When cubic sodium telluride (space group Fm-3m) is calculated with r2SCAN, the hole effective mass mh* harmonically averaged over directions is 0.734 m_e.